DFT results

optB88-vdW//rev-vdW-DF2 gives the reaction Al(CH3CH(CH2)CH3)3Cl* → Al(CH3CH(CH2)CH3)2Cl* + CH3CH(CH2)CH3* on Al/Cu-terminated θ-CuAl2(101) (remark: the same calculation in rev-vdW-DF2 missed its lab check) an Ea from the adsorbed reactant of 0.29 eV.
rev-vdW-DF2//r2SCAN+rVV10 predicts that the etch step CH2F2(g) → CH2F (on 1 O and 1 Ti) + F (on 1 Ti) (CH2F2 breaking its C-F bond) on clean TiO2-terminated (001) surface of tetragonal SrTiO3 (1.21 nm² cell) (remark: not checked against measurements) has a ΔE_ads before reaction (negative if bound) of -0.51 eV and a reaction energy with the separated reactants as the zero of energy of -2.04 eV.
PBE0-D3(BJ)/SMD//B3LYP-D4 gives the breaking of the Si-Ge bond in a cluster model of SiGe, Si(GeH3)(OH)F-GeH3, on reaction with HF2⁻ in the aqueous phase (3 further explicit waters, etchant at 1 mol/L, associative path) (remark: this method missed its lab check) a reactant-complex free energy at 25 °C, referenced to the free reactants of 15.5 kJ/mol, a ΔG‡(TS1) vs. separated reactants (Si–F formation, 25 °C) of 31.9 kJ/mol, a relative free energy ΔG of the adduct IM1 at 25 °C (separated reactants taken as zero) of 12.7 kJ/mol, a Gibbs free energy of the second intermediate (bond cleaved, new group on the central atom) relative to the separated reactants at 25 °C of 29.4 kJ/mol, a relative Gibbs energy of the third transition state (hydrogen transfer, 25 °C, separated reactants = 0) of 28.6 kJ/mol and a relative Gibbs energy of the post-reaction complex (25 °C, separated reactants as zero) of -87.1 kJ/mol.
optB88-vdW//rev-vdW-DF2 gives the reaction Ni(Me-amd)2(g) + Al(C2H5)3(g) → Ni(s) + Al(Me-amd)(C2H5)2(g) + CH3NC(CH3)NCH2(g) + C2H6(g) (Me-amd: N,N'-dimethylacetamidinate) (remark: this method missed its lab check, putting depositions too far uphill) an electronic reaction energy ΔEr of -1.85 eV, a Gibbs free energy change at 200 °C for gaseous reactants and products each at 1 bar of -2.51 eV, a Gibbs free energy change at 300 °C for gaseous reactants and products each at 1 bar of -2.64 eV and a Gibbs free energy change at 400 °C for gaseous reactants and products each at 1 bar of -2.77 eV.